Computed values

bare silicon (001) surface with a 2×1 reconstruction, band of the Ge-Si stretch of SiH3 bonded to Ge (mixed with the motion of the slab's own bonds; one mode per cell) at the reacting site after the step SiH4(g) → SiH3* + H* (at neighbouring atoms of two dimers in one row (bare Si and bare Ge)), in-plane cell area of 2.4 nm²
functional: rev-vdW-DF2
remark: the product may have lower forms
harmonic wavenumber: 337 cm-1

AlN(0001), with NH2 on three in four of the top Al atoms and NH3 on the rest, carrying the product of Ru(tmm)(CO)3 → Ru(tmm)(CO)2* + CO, reaction Ru(tmm)(CO)2* + H2 → Ru(tmm)(CO)(H2)* + CO, 1.00 nm² cell
functional: rev-vdW-DF2//r²SCAN+rVV10
remark: not checked against measurements; the adsorbed and transition states count from slightly different forms of the surface; the polar slab has an unscreened field; the precursor's own reaction is doubtful; the reference surface relaxed to a lower form
activation barrier (from the adsorbed state): 2.14 eV

free-standing 1T-ZrS2 monolayer with Ta at the Zr site
functional: dielectric-dependent range-separated hybrid r²SCAN
remark: such values missed their lab check
transition level above valence band (+1/0): 1.95 eV
transition level below conduction band (+1/0): 0.90 eV
transition level relative to the vacuum level (+1/0): -5.55 eV
transition level above valence band (0/-1): 2.41 eV
transition level below conduction band (0/-1): 0.45 eV
transition level relative to the vacuum level (0/-1): -5.10 eV

gaseous FeI3, name: iron triiodide
functional: binary-encounter-Bethe (BEB) theory on Hartree-Fock orbitals with an ωB97M-V threshold
remark: not checked against measurements; Hartree-Fock's electronic state may differ from DFT's
total electron-impact ionization cross section at 10 eV: 0.104 Å²
total electron-impact ionization cross section at 12 eV: 1.41 Å²
total electron-impact ionization cross section at 15 eV: 4.93 Å²
total electron-impact ionization cross section at 20 eV: 9.60 Å²
total electron-impact ionization cross section at 30 eV: 14.6 Å²
total electron-impact ionization cross section at 50 eV: 17.5 Å²

loss of one H atom from adsorbed CH3N(CH2)CH3 to the Al/Ir-terminated IrAl(110) surface, leaving CH3N(CH2)CH2* and H*
functional: rev-vdW-DF2
C-H distance in the transition state (breaking bond): 1.43 Å
magnitude of the transition state's imaginary frequency (rigid slab): 795 cm-1
net Bader charge on the adsorbate in the transition state: -0.41 e
zero-point correction to the forward barrier: -0.14 eV

the sublimation Mo2Cl10(s) → Mo2Cl10(g), molecular crystal, space group P-1, 1 formula unit per primitive cell
functional: rev-vdW-DF2
remark: this method missed its lab check on differences between like compounds; probably too high, as the crystal has no thermal expansion or disorder; the crystal has an imaginary mode; the crystal's vibrations may need more k-points; the crystal's electronic state is unsure
sublimation entropy at 298 K and 1 bar: 202 J/(mol K)

complex between the products NbClF4 and HF of the gas-phase NbF5 + HCl protolysis, singlet state
functional: PBE0-D3(BJ)//ωB97X-D3(BJ)
remark: not checked against measurements
enthalpy at 298 K relative to the separated reactants: 0.4 kJ/mol

Zn vacancy plus added H near the amorphous HfO2/amorphous InGaZn4O7 interface, 2.2 Å into the a-InGaZn4O7 from interface 1
functional: HSE
remark: one site in one model; shallow levels aren't counted; the passivant doesn't stay bonded at the defect; the defect moves or rebonds away from this site; includes a wider rearrangement of the stack; its depth differs with its charge
stable charge with the Fermi level at the VBM of amorphous InGaZn4O7: 3 e
stable charge with the Fermi level at the CBM of amorphous InGaZn4O7: -1 e